Simulation summary

| Crystal | Symmetry | Case | Method | Remark | Result |
|---|---|---|---|---|---|
| reaction Ni(EtCp)2* → Ni(EtCp)* + (EtCp)* on Al/Ni-terminated NiAl(110) precovered with 7.3 CH3 per nm² | - | simulation cell of 1.64 nm² in the surface plane | harmonic transition-state theory on rev-vdW-DF2 | this method missed its lab check on clean surfaces' barriers; the barrier may be too high, as the path starts above the reactants' lowest state; a lower path, on which other bonds change too, may exist; may be too fast, as any rise to the separated fragments isn't counted | log10 of the forward rate constant in s⁻¹ at 200 °C -14.1; log10 of the forward rate constant in s⁻¹ at 300 °C -9.5; log10 of the forward rate constant in s⁻¹ at 400 °C -6.2; log10 of the reactive uptake coefficient at 300 °C, excluding site blocking by the layer -22.2 |
| bare Cu(111) | - | C atom (in CH3; bonded to 3 H, and to Cu of the surface) of the adsorbed product of the step AlMe* → Al* + Me* (earlier: AlMe3 monomer dissociates at its bond to Me, then the fragment gives Me to the face), coverage 1.14 per nm² | RPBE ΔSCF on r2SCAN+rVV10 geometries | its lab check passed, but had no case like this; the product may have lower forms | binding energy of the C 1s photoemission line (zero at the Fermi level, calibrated using one measured line) 282.67 eV |
| monoclinic Ga2O3 | - | defect pair of a substitutional beryllium impurity at the gallium site and a substitutional titanium impurity at the gallium site (Be(Ga)–Ti(Ga)), ground-state structure at each charge state q | HSE06 | not checked against measurements | relaxation volume in charge state 0 -6.6 Å3; biaxial strain coefficient of the formation energy, (001) plane, tensile strain positive, charge state q = 0 128 meV/%; formation energy change per unit tensile strain under [100] uniaxial stress, defect charge 0 19 meV/% |
| fluorinated m-HfO2(001) with 7.6 bridging F/nm² | - | surface O atom (bonded to 2 Hf, and to Si of the adsorbate; 0.4 Å below the adsorbate-free surface's top heavy atom) beside intact adsorbed SiF4, at a coverage of 0.95/nm² | HSE06 ΔSCF on r2SCAN+rVV10 geometries | its lab check passed, but had no case like this; one of several forms of this termination; the surface is metastable, as it has a lower form; at best metastable, as a reacted form is lower | EB(O 1s) (adsorbate-free surface E_vac = 0, calibrated to one experimental line) 537.63 eV; O 1s binding energy shift relative to the substrate peak 1.15 eV |
| amorphous In-Ga-Zn oxide (In:Ga:Zn = 3:2:1) | - | In atom (neighbours O at 2.05, 2.11, 2.13, 2.13 and 2.64 Å; nearest metal In at 3.21 Å; 2.4 Å from the defect) at an O vacancy (charge +2; the missing O was bonded to 2 In, 1 Ga and 1 Zn; nearest metals In at 2.4 Å, In at 2.5 Å, Ga at 2.6 Å, Zn at 2.9 Å and Zn at 3.0 Å) | r2SCAN ΔSCF | not checked against measurements; a learned potential made the glass; without the cell's charged background, about 0.2 eV higher per unit of positive charge | In 3d binding energy relative to the average for indium in the defect-free film 0.44 eV |
| α-quartz GeO2 | P3_121 | defect pair of a substitutional fluorine impurity at the oxygen site and an oxygen vacancy defect (F(O)–Vac(O)), charge 0, spin 1/2, about C1 symmetry, nucleus: Ge with 2 O at 1.78 to 1.79 Å, 2.77 Å from the atom with the most spin | HSE06 | this charge is never the stable one; the isotropic part lacks core polarization | isotropic hyperfine coupling A_iso of the ⁷³Ge nucleus -481 MHz; ⁷³Ge dipolar hyperfine constant T (A∥ = a_iso + 2T) -12.1 MHz |
| pristine β-Si3N4(0001) | - | surface Si atom (bonded to 3 N and H; 0.3 Å below the adsorbate-free surface's top heavy atom) beside intact adsorbed Si2H6, at a coverage of 0.67/nm² | r2SCAN+rVV10 | the surface is metastable, as it has a lower form; at best metastable, as a reacted form is lower | shortest Si–N bond length 1.61 Å; maximum Si–N bond length 1.78 Å; interatomic distance between bonded Si and H atoms 1.65 Å |
| a single Ag adatom at a close-packed step of Pt(100) | - | - | transition-state theory on PBEsol with r2SCAN+rVV10's prefactor | the same calculation in r2SCAN+rVV10 missed its lab check on barriers | terrace diffusion hop rate per path at 25 °C 330 s⁻¹; terrace diffusion hop rate per path at 100 °C 31000 s⁻¹; terrace diffusion hop rate per path at 250 °C 5.7e+06 s⁻¹; terrace diffusion hop rate per path at 400 °C 1e+08 s⁻¹ |
| Ti | P6_3/mmc | calcium diffusion by exchange with a vacancy, Ti-site substitutional–vacancy pair, vacancy also on the Ti site | optB86b-vdW on r2SCAN geometries | the same calculation in r2SCAN missed its lab check on differences between solutes; a structure wasn't relaxed in its final electronic state | activation energy of diffusion with equilibrium vacancies 2.41 eV; Q at fixed vacancy concentration 0.23 eV |
| CH2OH on CO-precovered Mo(110) (7.1 CO/nm²) | - | simulation cell of 1.12 nm² in the surface plane | RPBE//rev-vdW-DF2 | the same calculation in rev-vdW-DF2 missed its lab check on clean surfaces | reaction energy to form it from the gases CH4, H2O and H2 1.73 eV; shift in adsorption energy vs. the clean surface (positive if weaker) 0.40 eV |
| the reaction C2H4* → CH2CH* + H* on Al/Cu-terminated θ-CuAl2(101) | - | - | harmonic transition-state theory on optB88-vdW//rev-vdW-DF2 | the same calculation in rev-vdW-DF2 missed its lab check on barriers | log10 of the forward rate constant in s⁻¹ at 200 °C 0.8; log10 of the forward rate constant in s⁻¹ at 300 °C 2.9; log10 of the forward rate constant in s⁻¹ at 400 °C 4.4; 300 °C reverse rate constant per site at unit coverages, log10(k/s⁻¹) 2.3; log10 of the fraction of gas-phase collisions with the surface that lead to reaction at 300 °C -8.9 |
| Ru(0001) with 4.0 I/nm² on the terrace | - | etch step *RuI + *I → RuI2(g) (the Ru is an adatom, and takes I from the terrace), lateral cell area of 1.01 nm² | r2SCAN+rVV10 | not checked against measurements; the open-shell product is less sure | ΔE_rxn including desorption of the products 5.53 eV; energy of the desorbed gaseous product relative to its adsorbed state 5.34 eV; product desorption energy from the most stable adsorption geometry found 5.86 eV |
| gaseous Y(OEt)3 | - | name: triethoxoyttrium | B2GP-PLYP-D3(BJ)//ωB97X-D3(BJ) | not checked against measurements | vertical IP 9.39 eV; adiabatic IP 8.59 eV; vertical electron affinity 0.23 eV; adiabatic electron affinity (EA_a) 0.46 eV; vertical electron detachment energy of the anion 0.67 eV |
| tetragonal TiBaO3 | P4mm | substitutional gadolinium impurity at the barium site (Gd(Ba)), Δμi = 0 for all elements, relative to the elemental phases | rev-vdW-DF2 with HSE06 band edges | the perfect host is probably unstable at 0 K; the guest's 4f shell is frozen; not checked against measurements | defect formation energy at mid-gap -1.62 eV; thermodynamically stable charge state at EF = E_VBM + Eg/2 1 e |
| gas-phase reaction Hf(CH3)2Cp2 + Si(OH)(OSiH3)3 → Hf(CH3)2Cp(OH) + Si(OSiH3)3(cyclo[CHCHCHCHCH]) | - | second reactant: a molecular model of a lone silanol; surface modeled: silica | ωB97X-D3(BJ) | - | d(Hf–O) of the new bond in the first product 1.93 Å; Mayer bond order of the new Hf-O bond in the first product 1.07; first product's Hirshfeld charge on hafnium 0.66 e; Si-C distance (new bond, second product) 1.87 Å; Mayer bond order between the newly bonded Si and C atoms in the second product 0.98; q(Si) (Hirshfeld, reaction site, second product) 0.56 e |
| amorphous In-Zn-O with In:Zn = 1:3 | - | O atom (neighbours Zn at 1.91 Å (which has 4 O), Zn at 1.93 Å (4 O), Zn at 1.98 Å (4 O), Zn at 1.99 Å (4 O)), defect-free quenched configuration #7, spectral broadening 1 eV, measured ZnO peak used as the energy calibration standard | r2SCAN with half a core hole | such values missed their lab check; a learned potential made the glass | oxygen K-edge photoabsorption onset (defined by σ reaching 0.25 Mb) 532.53 eV; intensity-weighted mean energy of the O K-edge absorption (528–548 eV) 539.06 eV; energy position of peak 1 of 3 in the O K-edge X-ray absorption near-edge structure 535.7 eV; O K-edge absorption peak energy (2nd of 3 peaks) 538.2 eV; energy position of peak 3 of 3 in the O K-edge absorption spectrum 545.1 eV |